DFT results

[r2SCAN] InAs (space group F-43m), in biaxial tension in (100), equal strains in the plane, free along its normal: strain along the plane normal under 22% biaxial strain = -46.5 %
[r2SCAN] cubic Al2Pt (space group #225), fluorite type, confining pressure 8 GPa, shear on (001) toward [110], other stresses free to relax, stress and strain taken from the pressurized cell: relative change in shear-plane spacing at 1.4% shear strain = 0.0 %, relative change in shear-plane spacing at 3.5% shear strain = -0.1 %, relative change in shear-plane spacing at 7% shear strain = -0.6 %
[r2SCAN] NbAl3 (space group I4/mmm), D022 structure, in shear on (010) along [100], other stresses relaxed: relative change in shear-plane spacing at 21% shear strain = 5.4 %, relative change in shear-plane spacing at 24.5% shear strain = 7.3 %, relative change in shear-plane spacing at 26.3% shear strain = 8.6 %, relative change in shear-plane spacing at 28% shear strain = 9.7 %, relative change in shear-plane spacing at 29.8% shear strain = 11.2 %, relative change in shear-plane spacing at 31.5% shear strain = 12.7 %
[r2SCAN] cubic Ru (space group #225), relaxed shear on the (111) plane in the [11-2] direction at a fixed hydrostatic pressure of −2 GPa, stress and strain measured from equilibrium at that pressure: relative change in shear-plane spacing at 1.4% shear strain = 0.0 %, relative change in shear-plane spacing at 3.5% shear strain = 0.1 %, relative change in shear-plane spacing at 7% shear strain = 0.2 %
[r2SCAN] TiSi2 (space group P6222), C40 structure, in shear on (0001) along [-12-10], other stresses relaxed: relative change in shear-plane spacing at 1.4% shear strain = 0.0 %, relative change in shear-plane spacing at 3.5% shear strain = 0.0 %, relative change in shear-plane spacing at 7% shear strain = 0.0 %, relative change in shear-plane spacing at 10.5% shear strain = -0.1 %, relative change in shear-plane spacing at 14% shear strain = -0.3 %, relative change in shear-plane spacing at 17.5% shear strain = -0.6 %
[r2SCAN] cubic InSb (space group #216), pure shear stress on the (111) plane in the [-1-12] direction: relative change in shear-plane spacing at 21% shear strain = 1.2 %, relative change in shear-plane spacing at 24.5% shear strain = 1.6 %, relative change in shear-plane spacing at 28% shear strain = 1.9 %, relative change in shear-plane spacing at 31.5% shear strain = 2.0 %, relative change in shear-plane spacing at 35% shear strain = 1.5 %
[r2SCAN] KTaO3 (space group Pm-3m), cubic perovskite structure, in shear on (001) along [110], other stresses relaxed: relative change in shear-plane spacing at 1.4% shear strain = 0.0 %, relative change in shear-plane spacing at 3.5% shear strain = 0.0 %
[r2SCAN] tetragonal IrO2 (space group #136), rutile-type, (110)[001] shear, all other stress components relaxed (remark: past the first instability in r2SCAN): relative change in shear-plane spacing at 31.5% shear strain = 3.1 %, relative change in shear-plane spacing at 33.9% shear strain = 4.1 %, relative change in shear-plane spacing at 35% shear strain = 4.7 %, relative change in shear-plane spacing at 36.8% shear strain = 5.8 %, relative change in shear-plane spacing at 38.5% shear strain = 28.4 %
[r2SCAN] cubic NiSi2 (space group #225), fluorite structure, (001)[110] shear, other stress components relaxed: relative change in shear-plane spacing at 21% shear strain = 3.0 %, relative change in shear-plane spacing at 24.5% shear strain = 3.2 %, relative change in shear-plane spacing at 28% shear strain = 3.4 %
[r2SCAN] cubic BeTe (space group #216), pure shear stress on the (111) plane in the [1-10] direction: relative change in shear-plane spacing at 21% shear strain = 0.9 %, relative change in shear-plane spacing at 24.5% shear strain = 1.0 %, relative change in shear-plane spacing at 28% shear strain = 1.0 %, relative change in shear-plane spacing at 31.5% shear strain = 1.0 %, relative change in shear-plane spacing at 35% shear strain = 1.1 %, relative change in shear-plane spacing at 37.2% shear strain = 1.3 %
[r2SCAN] rhombohedral TaLiO3 (space group #161), LiNbO3 structure, (0001) biaxial tension, equal in-plane strains, zero out-of-plane normal stress (remark: the structure may change to another form before the highest stress; past the first instability in r2SCAN): strain along the plane normal under 10.5% biaxial strain = -2.8 %, strain along the plane normal under 11% biaxial strain = -2.6 %, strain along the plane normal under 11.5% biaxial strain = -2.4 %, strain along the plane normal under 12% biaxial strain = -2.3 %, strain along the plane normal under 12.2% biaxial strain = -2.5 %, strain along the plane normal under 12.5% biaxial strain = -2.7 %
[r2SCAN] Mo5Si3 (space group I4/mcm), W5Si3-type structure, in shear on (010) along [001], other stresses relaxed: relative change in shear-plane spacing at 1.4% shear strain = 0.0 %, relative change in shear-plane spacing at 3.5% shear strain = 0.0 %, relative change in shear-plane spacing at 7% shear strain = 0.2 %, relative change in shear-plane spacing at 10.5% shear strain = 0.4 %, relative change in shear-plane spacing at 14% shear strain = 0.6 %, relative change in shear-plane spacing at 17.5% shear strain = 0.8 %
[PBEsol] hexagonal Co (space group #194), pure shear stress on the (0001) plane in the [1-100] direction: relative change in shear-plane spacing at 14% shear strain = 0.6 %
[r2SCAN] AlN (space group #186), periodically ordered alloy containing 1 Sb_N per 8 N lattice sites, wurtzite, charge-neutral Al8N7Sb supercell, space group P3m1, (10-10)[-12-10] shear, other stress components relaxed: relative change in shear-plane spacing at 1.4% shear strain = 0.0 %, relative change in shear-plane spacing at 3.5% shear strain = 0.1 %, relative change in shear-plane spacing at 7% shear strain = 0.4 %, relative change in shear-plane spacing at 10.5% shear strain = 1.0 %, relative change in shear-plane spacing at 14% shear strain = 1.7 %, relative change in shear-plane spacing at 17.5% shear strain = 2.5 %